Calculated properties

| crystal | symmetry | system | functional | remark | result | experiment |
|---|---|---|---|---|---|---|
| monoclinic BaLaNiNbO6 | P21/m | - | r²SCAN+U | - | magnetization M 0.00 μ_B/atom | - |
| 2H epsilon-GaSe | - | - | r²SCAN+rVV10 | - | density ρ 5.04 g/cm³; energy relative to competing phases -90 meV atom⁻¹; atomization energy per atom 3.54 eV/atom | GaSe (hexagonal): density = 5.03 g/cm³ (300 K) |
| trigonal KBaCu | P-3m1 | - | r²SCAN | - | atomic volume 48.0 Å^3/atom | - |
| trigonal ZnAlAsSe | P3m1 | - | HSE | - | calculated min. direct gap 1.87 eV; calculated Eg^SOC 1.77 eV | - |
| SiNOF5 | P1 | (010) surface | r²SCAN+rVV10 | may be polar | surface energy 0.32 J m-2 | - |
| trigonal AgScTe2 | P3m1 | temperature: 900, bands: hse06, carriers: electrons, doping: 19 | phonons at Γ and the response to a field (r²SCAN) | - | static dielectric constant used in AMSET 19.6; effective POP energy 26 meV | - |
| rhombohedral RuB2 | R-3m | - | optB86b-vdW | - | formation energy -0.20 eV/atom | - |
| orthorhombic CuInTeS | I212121 | - | r²SCAN+rVV10 | - | modulus of rigidity 23 GPa; Young's modulus of elasticity 61 GPa | - |